Simulation summary

HSE06 predicts that orthorhombic KBa2BiO5 (No. 71) has a calculated largest energy gap near the Fermi level of 3.075 eV and a calculated energy of the lowest unoccupied state relative to the highest occupied state of 3.075 eV.

optPBE-vdW predicts that a neutral native Zn interstitial (Zn_i) in orthorhombic Ba3Zn4Si4 (No. 71) (supercell size: 33 atoms) has a near-Fermi-level density of states (DOS, window half-width ≈ 0.4 eV) of 0.315 states/eV per atom.

PBEsol predicts that Au6CuIn2 (P42/mnm) has a volume per atom of 17.2 Å³ per atom.

revTPSS predicts that H2MnSeO5 (C2/c) (remark: not the ground state) has a maximum spin magnetic moment on a single atom of 4.543 μB.

HSE06 gives the (11-20) trigonal Mn2Fe5Co surface (No. 156) (4.9 Å thick) (remark: doubtful: the cells may differ in a second way, such as a distortion that only some of them made, so their differences needn't come from the stated change) a workfunction of 3.80 eV.

MVS predicts that a free-standing 2D crystal of monoclinic Hf2TiSnS8 (No. 12) (2-layer) has an E_vac − E_VBM of 7.00 eV.

HSE12s gives the (100) layered perovskite NaLaTiO4 surface (7.5 Å thick) an electron affinity (EA) of 1.24 eV.

r2SCAN gives Cu9AlIn2 (Immm) an E_f of -0.05 eV/atom.

DD-r2SCANH gives cubic RbCuH2 (No. 227) a calculated band gap of 3.92 eV.

r2SCAN predicts that a neutral Zr vacancy in LaZr2Ir2 (I4/mmm) (25-atom cell) has a mean radial shift ⟨Δr⟩ of the defect's first neighbours (negative if inward) of 0.223 Å and a largest displacement of a host atom of 0.225 Å.

LDA predicts that a neutral C vacancy (next to 2 Hf, 1 Nb and 3 Ta) in HfTa4Nb2C7 (C2/m) (28-atom cell) has a near-Fermi-level density of states (DOS, window half-width ≈ 0.4 eV) of 0.337 states/eV per atom.

r2SCAN predicts that Se at the Sb position (Se_Sb) (site 3 of 3) in rhombohedral InGa4As2Sb3 (No. 160) (1 in every 9 substituted) has a substitution energy E_sub of 0.10 eV.

r2SCAN+rVV10 predicts that the neutral Si vacancy (V_Si) in tetragonal Fe3Co4Si (No. 139) (supercell size: 32 atoms) has a near-Fermi-level density of states (DOS, window half-width ≈ 0.4 eV) of 0.277 states/eV per atom, a spin polarization ratio near the Fermi energy of 14.61 %, a total spin moment ms of the cell of 59.96 μB and a maximum spin magnetic moment on a single atom of 3.073 μB.

r2SCAN predicts that Tl substituting for In (site 2 of 3) in Hf6In5Sb (Cmmm) (1 in 15) has a near-Fermi-level density of states (DOS, window half-width ≈ 0.4 eV) of 0.543 states/eV per atom.

MGGAC gives the (010) orthorhombic Y2IrNi surface (No. 38) (5.8 Å thick) a calculated band gap of 0.00 eV.

PBEsol gives the neutral Ag vacancy (V_Ag) (site 2 of 2) in monoclinic Ag2SnSb (No. 11) (32-atom host supercell, chemical potentials taken from the elemental phases) a formation energy of 0.38 eV.

r2SCAN gives S at the Se position (S_Se) (3-fold site) in a sheet of diarsenic triselenide (1 in every 27 substituted) an E_vac − E_VBM of 5.48 eV.

OFR2 gives monoclinic La2Au7Al3 (No. 10) a near-Fermi-level density of states (DOS, window half-width ≈ 0.4 eV) of 0.461 states/eV per atom.

r2SCAN-L predicts that the neutral Sc vacancy (V_Sc) in monoclinic scandium orthotantalate (No. 10) (24-atom host supercell, chemical potentials taken from the elemental phases) (remark: doubtful: it includes the strain energy of another functional's geometry) has a formation energy of 13.33 eV.

HSE06 gives tetragonal FePtNi2 (No. 139) a calculated band gap of 0.00 eV.

PBEsol+D3(BJ) gives monoclinic SrBiBS4 (No. 12) a hole effective mass mh* harmonically averaged over directions of 0.621 m₀.

r2SCAN+D3(BJ)+SOC gives a neutral Ag-on-Au antisite (next to 1 Ag, 1 Pd and 6 Sn) in Pd3Au4AgSn8 (P-3m1) (48-atom cell, from the pure elements) (remark: doubtful: it includes the strain energy of another functional's geometry) a formation energy of 0.59 eV.

HLE16 predicts that the (11-20) trigonal RbGeSbBr6 surface (No. 149) (10.8 Å thick) has an E_vac − E_VBM of 7.92 eV.

SevenNet-0 (machine-learned potential) gives Y2C3N6 (C2/m) an E_f of -0.88 eV/atom.